DFT results

Formula  Case  Theory  Remark  ⁶⁷Zn quadrupole coupling C_Q (eQV_zz/h) [MHz]  η_Q
low-density non-crystalline InGaZnO4 (mass density 5.24 g/cm³)  Zn atom (bonded to 4 O at 1.92 to 2.18 Å), quenched sample no. 4, free of defects  r²SCAN  such values missed their lab check; a learned potential made the glass  31.9  0.13